Calculated properties

## hexagonal AlN(10-10)/orthorhombic Al4CO4(110) heterointerface
r2SCAN+rVV10 with HSE06 band edges results
valence band step from Al4CO4 to AlN: -0.0760 eV
conduction band step from Al4CO4 to AlN: 0.360 eV

## cubic LaMg(100) on TiO2(100) [P4_2/mnm]
r2SCAN+rVV10 results
remark: this method failed a lab check: work of separation
W_sep: 1.99 J/m²